La4O4Se2S in Amm2
functional: r²SCAN
density: 5.90 g/cm³
energy above competing phases: 2 meV/atom
cohesive energy: 6.33 eV/atom

Sc₂HfO₅ in Cmcm
functional: G0W0 with spin-orbit coupling
theoretical band gap: 7.37 eV